Calculated properties

Compound  Space group  System  Method  Remark  Result
orthorhombic AsSSb3Sc5  Imm2  -  r2SCAN  -  mean bond length at the Sb site for 6-fold coordination 2.890 Å
rhombohedral AsBa2GaPt6(11-20) surface  R-3m  10.0 Å thick layer  r2SCAN  -  density of states N(E) averaged over approximately EF ± 0.2 eV 0.455 states/eV per atom
rhombohedral Pd2PtSe3Te3  R3  two-dimensional (2D) nanosheet, 1 layer thick  HSE06+BSE  -  lowest direct exciton binding energy 0.375 eV
cubic Cs2F6FeRb  Fm-3m  Cd-on-Fe substitution (Cd_Fe), 1 out of 4  PBEsol  -  substitution energy E_sub 1.9 eV
orthorhombic Cu6InSi  Pmm2  -  optPBE-vdW  -  density of states N(E) averaged over approximately EF ± 0.4 eV 0.284 states/eV per atom
AgBSe2  -  film, in (110) orientation,, film thickness ~8 Å, plane indexed on the ordered lattice, Te replacing the outermost Se atoms  r2SCAN  -  ionization energy 5.3 eV
trigonal ditantalum nitride(10-11) surface  P-31m  6.7 Å thick layer  HSE06  doubtful: it includes the strain energy of another functional's geometry  specific surface energy 3.1 J m-2
tetragonal CaMg2Pd9  P4/mmm  Ni-on-Pd substitution (Ni_Pd) (site 3 of 4), 1 out of 18  r2SCAN  -  substitution energy E_sub 0.5 eV
orthorhombic CaGa4  Fmmm  -  HSE06  -  computed energy gap 0.0 eV
trigonal HfTa3V8  P3m1  -  PBEsol  -  bulk elastic modulus 199 GPa
cubic InNb3  Pm-3n  vanadium-on-Nb substitution, 1 out of 24  r2SCAN  -  substitution energy E_sub 0.4 eV
ScUCo3Ge  P63mc  -  PBEsol  -  density of states N(E) averaged over approximately EF ± 0.4 eV 1.165 states/eV per atom; alloy formation enthalpy from the P63/mmc parent compounds U2Co3Ge and Sc2Co3Ge 63.89 meV per atom